Simulation summary

A neutral vacancy on the H sublattice ($\mathrm{V_{H}}$) (site 3 of 4) in ZnN$_{2}$H$_{4}$Te [P2$_{1}$] (32-site supercell, all Δμ = 0 relative to the elemental phases) was studied in PET-OMat-S (machine-learned potential), where its formation energy E$_{f}$ equals 1.77 eV.
Within r²SCAN+D3(BJ)-ATM, a neutral O vacancy (4-fold site) in BaMg2As2O8 [R-3] (52-atom cell, from the pure elements) is found to have a formation energy E$_{f}$ of 2.43 eV.
Within GGA-PBEsol, WRu2Si [P4/mmm] is found to have a DOS within ~0.2 eV of E$_{F}$ of 0.561 states/eV per atom, a mean carrier speed at the Fermi energy of 5.381 10⁵ m/s, a Hill shear modulus of 152.6 GPa, a VRH-averaged elastic modulus E of 393.7 GPa, an elastic constant C$_{11}$ of 561.8 GPa and an elastic constant C$_{12}$ of 138.6 GPa.
Within r²SCAN, the (001) surface plane of Ti$_{2}$Ta$_{2}$Nb$_{2}$C$_{3}$ [C2/m] (slab thickness = 14.5 Å) is found to have a work function φ of 4.52 eV.
Within GGA-PBEsol, the (11-20) surface of BaInTeO6 [P312] (8.2 Å film) is found to have a DOS within ~0.2 eV of E$_{F}$ of 1.053 states/eV per atom.
The (100) surface plane of BaMg$_{5}$Pt$_{2}$ [Immm] (slab thickness = 10.8 Å) was studied in r²SCAN+SOC, where its work function φ equals 3.30 eV.
Within r²SCAN, the (110) surface of WMoGe2Si2 [P4/mmm] (9.2 Å film) is found to have a surface energy of 2.08 J m-2.
In the lab, undoped SrSnP2O8 (phase not stated) shows an optical gap of 3.76 eV (UV absorption edge, UV-Vis absorption). Within HISS, As at the P position ($\mathrm{As_{P}}$) in SrSnP$_{2}$O$_{8}$ [C2/m] (1 in every 6 substituted) is found to have a computed width of the largest electronic gap close to E$_{F}$ of 6.653 eV and a computed energy of the lowest unoccupied state relative to the highest occupied state of 6.653 eV.
The (010) surface of Zr2Ta3Ge4 [P21/c] (6.9 Å film) was studied in r²SCAN, where its work function φ equals 3.65 eV.
Within mBEEF, the (11$\bar{2}$0) surface plane of ordered Ga$_{0.75}$Al$_{0.25}$P$_{0.75}$Sb$_{0.25}$ [R3m] (slab thickness = 7.9 Å) (remark: doubtful: it includes the strain energy of another functional's geometry) is found to have a surface energy of 0.65 J m-2.
Within WC, neutral antisite In on the Al sublattice ($\mathrm{In_{Al}}$) (next to 1 As and 3 P) in ordered In$_{0.5}$Al$_{0.5}$P$_{0.5}$As$_{0.5}$ [Cm] (cell size N$_{atoms}$ = 36) is found to have a computed width of the largest electronic gap close to E$_{F}$ of 0.934 eV and a computed energy of the lowest unoccupied state relative to the highest occupied state of 0.934 eV.
Within r²SCAN, the (0001) surface of Sr3IrN3 [P63/m] (5.2 Å film) is found to have a surface energy of 0.70 J m-2.
Within HSEsol, Cu$_{7}$In$_{6}$ [R$\bar{3}$m] is found to have a DOS within ~0.4 eV of E$_{F}$ of 0.250 states/eV per atom.
Within r²SCAN, neutral interstitial In ($\mathrm{In_{i}}$) in ordered La$_{7}$In$_{0.5}$Al$_{0.5}$ [P4/mmm] (cell size N$_{atoms}$ = 32) is found to have a DOS within ~0.4 eV of E$_{F}$ of 1.249 states/eV per atom.
The (010) surface of V2Ti2O7 [C2/m] (4.3 Å film) was studied in r²SCAN, where its surface energy equals 1.23 J m-2.
Neutral Ar in an interstitial position ($\mathrm{Ar_{i}}$) in H$_{6}$CdI$_{2}$C$_{2}$N$_{2}$O$_{2}$ [P$\bar{1}$] (30-site supercell, all Δμ = 0 relative to the elemental phases) was studied in TM (remark: doubtful: it includes the strain energy of another functional's geometry), where its formation energy E$_{f}$ equals 0.76 eV.
A neutral Ti-on-Nb antisite in HfTi4NbN6 [P4mm] (48-atom cell) was studied in r²SCAN, where its DOS within ~0.4 eV of E$_{F}$ equals 0.409 states/eV per atom.
Within HSE, CrGaSe$_{3}$ [P2$_{1}$/m] is found to have a computed band-gap energy of 1.41 eV.
Within SevenNet-l3i5 (machine-learned potential), the (10$\bar{1}$0) surface plane of Hf$_{6}$AgSb$_{2}$ [P$\bar{6}$2m] (slab thickness = 13.3 Å) is found to have a surface energy of 1.03 J m-2.
The (11$\bar{2}$0) surface plane of CoAg [P3m1] (slab thickness = 4.0 Å) was studied in r²SCAN, where its net spin moment equals 0.97 μ_B/atom.
Within r²SCAN+D3(BJ), As at the Se position ($\mathrm{As_{Se}}$) in ordered MoSSe$_{0.5}$Te$_{0.5}$ [P3m1] (1 in every 4 substituted) is found to have a computed width of the largest electronic gap close to E$_{F}$ of 0.323 eV and a computed energy of the lowest unoccupied state relative to the highest occupied state of 0.000 eV.
Neutral interstitial Sb ($\mathrm{Sb_{i}}$) in In$_{2}$GaSb$_{3}$ [Cm] (cell size N$_{atoms}$ = 30) was studied in revTPSS, where its computed energy of the lowest unoccupied state relative to the highest occupied state equals 0.000 eV.
Within GGA-PBEsol, Si at the O position ($\mathrm{Si_{O}}$) in delafossite PdCoO$_{2}$ (1 in every 14 substituted) is found to have a substitution energy E$_{sub}$ of 4.08 eV.
Si substituting for Ga (site 3 of 3) in Ga5AlP6 [P-4m2] (1 in 20) was studied in WC (remark: doubtful), where its net magnetic moment of the simulation cell (spin only) equals 0.360 Bohr magnetons and its largest on-site spin moment equals 0.032 Bohr magnetons.